First-principles data

Within r2SCAN ΔSCF on HSE06 geometries, an O atom (bonded to 3 Hf at 2.03 to 2.11 Å; 2.5 Å from the defect's centre; 3.4 Å into the amorphous HfO2 from the interface) at interstitial O (charge -2; 2.8 Å into the amorphous HfO2 from the interface) in a stack of amorphous HfO2 on amorphous SiO2 (remark: atoms' shifts narrowly missed their lab check; one small model of the interface; includes a wider rearrangement of the stack; atoms move off their sites) is found to have an O 1s BE shift (reference: mean peak position inside the amorphous HfO2, defect absent) of -0.62 eV.
The Y-vacancy pair (Y_Ca–V_F) in fluorite CaF2 (charge 0, atom: F with 1 Y at 2.32 Å and 3 Ca at 2.40 to 2.41 Å, 2.3 Å from the defect) was studied in DFT (r2SCAN), where its net Bader charge on F in the ground state equals -0.85 e and its F Bader charge variation ΔQ with respect to the perfect lattice equals 0.00 e.
The Si-Si pair (Si_C–Si_C) in 4H-SiC (charge-state-specific ground-state geometry) was studied in hybrid DFT (HSE06) (remark: not checked against measurements), where its ΔE^f (q = +2, E_F = E_v, hydrostatic, ΔV/V_0 = -1.5%) equals 580 meV, its ΔE^f (q = +2, E_F = E_v, hydrostatic, ΔV/V_0 = +1.5%) equals -569 meV, its formation energy at -2% (001) biaxial strain relative to the unstrained crystal, charge state +2, Fermi level at the valence band maximum equals 1206 meV, its formation energy at +2% (001) biaxial strain relative to the unstrained crystal, charge state +2, Fermi level at the valence band maximum equals -878 meV, its strain-induced shift in formation energy for the lowest-energy defect orientation, uniaxial stress along [100], -1% strain, q = +2, E_F = E_VBM equals 118 meV and its strain-induced shift in formation energy for the lowest-energy defect orientation, uniaxial stress along [100], +1% strain, q = +2, E_F = E_VBM equals -247 meV.
Within rev-vdW-DF2, NH3* + O* ⟶ NH2* + OH* on the mixed Sc-Si termination of ScSi(010) with axes c < a < b (remark: this method missed its lab check; a lower minimum lies just before the saddle) is found to have an E_a relative to separately adsorbed reactants of 0.38 eV.
gaseous SnF2(OH)2 (name: difluorodihydroxotin) was studied in binary-encounter-Bethe (BEB) theory on G0W0 levels//ωB97X-D3(BJ) (remark: not checked against measurements), where its E(σ_max) for electron-impact ionization equals 99 eV.
A C atom (in C5H7O2; bonded to H and 2 C, and to Ir of the surface) of the adsorbed product of the step Cu(acac)2 → Cu(acac)* + acac* on bare Ir(111) (coverage 0.98 per nm²) was studied in r2SCAN on r2SCAN+rVV10 geometries (remark: the product may have lower forms), where its net Bader charge of the carbon atom in the ground state equals -0.09 e, its Bader charge of C with the core hole (hole charge included) equals -1.10 e and its number of electrons gained by the adsorbate on core-hole formation from Bader analysis, which overestimates the charge transfer equals 0.78.
Within r2SCAN on HSE06 geometries, the Hf-Li pair (Hf_In–Li_Zn) in monoclinic ZnGaInO4 [P2/m, no. 10] (Ga and Zn ordered in rows, charge +1, spin 1/2, on the In site with 6 O at a mean 2.19 Å, about C1 symmetry, nucleus: Hf with 7 O at 2.05 to 2.36 Å, part of the defect, 4.34 Å from the atom with the most spin) is found to have a N↑ − N↓ in the atom's Voronoi cell of -0.001 electrons.
Within harmonic transition-state theory on RPBE//rev-vdW-DF2, the SiH2Cl2* → SiH2Cl* + Cl* elementary reaction on Si-terminated CoSi2 ((111) facet) with 3.4 ethylcyclopentadienyl groups per nm² preadsorbed (1.49 nm² of surface per periodic cell) (remark: the layer has a lower arrangement that the search missed; only an estimate, as no saddle converged; the reactant is unbound in this method, so this means little) is found to have a lg(k_fwd/s⁻¹) at 200 °C of -14.4, a lg(k_fwd/s⁻¹) at 300 °C of -9.6 and a lg(k_fwd/s⁻¹) at 400 °C of -6.2.